DFT results

Q: What does r²SCAN give for TiPbF6 (Fm-3m)?
A: The volume is 20.2 Å³/atom.